DFT results

Calculations on monoclinic NbMnTe4 (space group P2/m) (fixed IrMnTe4 cell) with r2SCAN+rVV10 yield a mean nearest-neighbor separation of 2.729 Å and a mean bond length between the Nb site and its 6 nearest neighbours of 2.780 Å.
With DFT (r2SCAN), we obtain for tetragonal WRu3Al2 (space group P4/mmm) a volume per atom of 13.8 Å3/atom.